First-principles data

## Si(111), with one H on each top Si atom, etch step (*Si)SiHCl2 → *SiH + SiCl2(g) (SiCl2 leaving), 1.15 nm² cell
RPBE//r2SCAN+rVV10 results
remark: r2SCAN+rVV10 missed its lab check on barriers
activation barrier: 1.81 eV
reverse barrier (from the adsorbed products): 0.46 eV
overall barrier (largest rise from any state to a later one, desorption included): 1.81 eV

## the gas-phase dissociative ionization e⁻ + Hf(NEtMe) → Hf + NEtMe⁺ (rearranged) + 2 e⁻
PBE0-D3(BJ)//ωB97X-D3(BJ) results
remark: not checked against measurements; an atom's spin-orbit lowering may be too small
thermochemical threshold energy at 0 K: 9.12 eV

## monoclinic IGZO (P2/m), pair made of Mg at the Zn position and a missing Ga atom, Ga and Zn ordered in rows, charge -3, atom: O with 1 Ga at 1.79 Å, 1 Zn at 1.88 Å and 1 Mg at 1.99 Å, 2.0 Å from the defect
r2SCAN ΔSCF results
remark: such values missed their lab check
core-level O 1s binding-energy shift (relative to the same site in the perfect crystal): -2.14 eV
core-level O 1s binding-energy shift (relative to the mean over O's sites in the perfect crystal): -1.88 eV
initial-state part of the O 1s shift (relative to the same site in the perfect crystal): -2.37 eV
final-state (screening) part of the O 1s shift (relative to the same site in the perfect crystal): 0.23 eV

## amorphous In-Zn oxide (In:Zn = 2:1), O atom (of those within 4 Å) whose 1s level changes most at an O vacancy (charge 0)
DFT-r2SCAN results
remark: such values missed their lab check; a learned potential made the glass; some sites may ionize in a larger cell
size of the quadrupole coupling C_Q of ¹⁷O (mean over 5 sites): 3.70 MHz
size of the quadrupole coupling C_Q of ¹⁷O (lowest of 5 sites): 1.51 MHz
size of the quadrupole coupling C_Q of ¹⁷O (highest of 5 sites): 5.68 MHz
scatter (1σ) of the size of the quadrupole coupling C_Q of ¹⁷O (over 5 sites): 1.78 MHz

## gaseous LaH(vinyl)2, name: hydridodivinyllanthanum
ωB97M-V//ωB97X-D3(BJ) results
La 6s share of the extra electron's orbital in the relaxed anion: 40 %
La 5d share of the extra electron's orbital in the relaxed anion: 29 %
share of the extra electron's orbital in the relaxed anion that lies outside the free atoms' occupied shells: 26 %
root-mean-square radius of the extra electron's orbital in the relaxed anion: 3.0 Å

## SiCl<sub>3</sub>CH<sub>3</sub>* → CH<sub>3</sub>* + SiCl<sub>3</sub>* reaction on silicon-terminated PtSi(011) (axes b < a < c)
optB88-vdW//rev-vdW-DF2 results
remark: the same calculation in rev-vdW-DF2 missed its lab check
activation barrier from the adsorbed reactant: 1.73 eV
energy of the transition state relative to the gas-phase reactant: 1.20 eV

## α-AlF<sub>3</sub>(01-12) carrying one AlF<sub>3</sub> adspecies, ligand transfer F* + AlCl(CH3)2 → CH3* + AlFCl(CH3), which hands CH3 to the added Al atom (originally bonded to 5 F), 1.92 nm^2 surface supercell
rev-vdW-DF2//r2SCAN+rVV10 results
remark: not checked against measurements
adsorption energy before reaction (negative if bound): -1.96 eV
reaction energy (from the separated reactants to the separated products): -0.21 eV
reaction energy (from the separated reactants to the adsorbed products, before desorption): -0.40 eV
desorption energy of the gaseous product: 0.19 eV

## tetragonal tungsten disilicide, crystal structure from r2SCAN
DFT-HSE06 results
product ρλ of resistivity and mean free path (constant mean free path, along a): 58.7 ×10⁻¹⁶ Ω m²
product ρλ of resistivity and mean free path (constant mean free path, along c): 51.9 ×10⁻¹⁶ Ω m²
product ρλ of resistivity and mean free path (constant mean free path, from the conductivity's mean over directions): 56.3 ×10⁻¹⁶ Ω m²

## thermal ALD of TiSi with TiBr<sub>4</sub> precursor followed by Si<sub>2</sub>H<sub>6</sub> co-reactant on TiSi(210) (Si termination, cell with b < c < a), doses: 10 Pa for 2 s then 100 Pa for 10 s, with 5 s purges
a mean-field microkinetic model on optB88-vdW//rev-vdW-DF2 (worse than guessing on published processes) results
remark: this model missed its lab check; no growth of TiSi; that may be false, as this functional puts deposition too far uphill
net Si growth per cycle (100 °C): 0.00 atoms/nm²
net Ti growth per cycle (100 °C): 0.00 atoms/nm²
net Si growth per cycle (200 °C): 0.00 atoms/nm²
net Ti growth per cycle (200 °C): 0.00 atoms/nm²
net Si growth per cycle (300 °C): 0.00 atoms/nm²
net Ti growth per cycle (300 °C): 0.00 atoms/nm²

## orthorhombic SrCa<sub>2</sub>In<sub>2</sub>Ge (Cmcm), r2SCAN-relaxed structure, a < b < c
DFT-HSE06 results
mean Fermi velocity: 6.26 ×10⁵ m/s

## monoclinic hafnium oxide (P2<sub>1</sub>/c), La at the Hf position
r2SCAN with HSE06 band edges results
remark: this method missed its lab check
highest stable charge: 1 e
lowest stable charge: -1 e

## fourth intermediate in the aqueous cleavage of the Si-N bond of Si(NH2)2(OH)-NHSiH3 (a cluster model of silicon nitride) by water (helped by NH3), 3 further explicit waters, etchant at 1 mol/L, associative path; at this point: adduct
ωB97M-V/SMD//B3LYP-D4 results
Si-N Wiberg bond order (bond to the leaving group): 0.37
intrinsic atomic orbital charge on the central Si: 1.75 e
intrinsic atomic orbital charge on the leaving N: -0.93 e

## Cr single atom + V_S(top) + V_S(bottom), nearest pair, in free-standing 1T-ZrS<sub>2</sub> monolayer, as adsorbed
r2SCAN+rVV10 results
remark: the spin state depends on the k-mesh
Hirshfeld moment of Cr: 4.18 μB
net spin moment: 4 μB

## the gas-phase reaction Ag(mmp) → Ag + mmp, mmp: 1-methoxy-2-methyl-2-propoxo
ωB97M-V//PBE0-D3(BJ) results
remark: not checked against measurements
bond dissociation enthalpy at 298 K: 216.0 kJ/mol
Gibbs energy of reaction at 298 K and 1 bar: 177 kJ/mol
Gibbs energy of reaction at 500 K and 1 bar: 150 kJ/mol
Gibbs energy of reaction at 700 K and 1 bar: 122 kJ/mol

## the aqueous cleavage of the Si-N bond of Si(NH2)2(OH)-NHSiH3 (a cluster model of silicon nitride) by HF with H3PO4, 3 further explicit waters, etchant at 1 mol/L, its parts already together, associative path
LC-ωPBE-D3(BJ)/SMD//B3LYP-D4 results
remark: this method missed its lab check; in ωB97M-V/SMD it lies below a neighboring minimum, so is no barrier from that side
Gibbs energy of the third transition state relative to the separated reactants (2 H transfers, 25 °C): -82.0 kJ/mol

## Cu at the Σ5 (210)[001] symmetric tilt grain boundary in bcc Mo, substituting for Mo, 1.13 solute atoms per nm²
LAK + Landauer transport results
remark: the same calculation in r2SCAN missed its lab check on pure metals' clean boundaries; may not be converged
specific resistance added to the clean boundary's: -0.018 fΩ m²
specific resistance: 0.974 fΩ m²
mean electron reflection probability: 53.2 %
Landauer conductance per area: 0.5462 ×10¹⁵ S/m²